First-principles data

With r2SCAN-L, we obtain for ZrTiNb4Cd2 (space group P-4m2, no. 115) (superlattice period 1 + 1) a density of states within about 0.4 eV of the Fermi level of 1.208 states/eV per atom. Calculations on Ti2TaNb (space group Pmm2, no. 25) (superlattice period 1 + 1) with TASK yield a density of states within about 0.4 eV of the Fermi level of 1.246 states/eV per atom. With HSE12s, we obtain for NiPdAl (space group P4/mbm) (1 + 1 superlattice) a density of states within about 0.4 eV of the Fermi level of 0.309 states/eV per atom. With HSE06, we obtain for MgZrCo4 (space group F-43m, no. 216) a density of states within about 0.4 eV of the Fermi level of 0.416 states/eV per atom, a spin polarisation near the Fermi level of -12.87 % and a largest spin moment on one atom of 1.858 μB. With HSE12s, we obtain for Pd2AgHg (space group P4/mmm, no. 123) a density of states within about 0.4 eV of the Fermi level of 0.206 states/eV per atom. With r²SCAN, we obtain for Cu2SnSb (space group P-6m2, no. 187) a density of states within about 0.4 eV of the Fermi level of 0.355 states/eV per atom. With r²SCAN, we obtain for Sr2Ag2Pd2ZnGe3 (space group P2, no. 3) (superlattice period 2 + 2) a density of states within about 0.4 eV of the Fermi level of 0.429 states/eV per atom. With HSE06, we obtain for Mg4ZnSiAl4 (space group Pmma, no. 51) (superlattice period 2 + 2) a density of states within about 0.4 eV of the Fermi level of 0.311 states/eV per atom.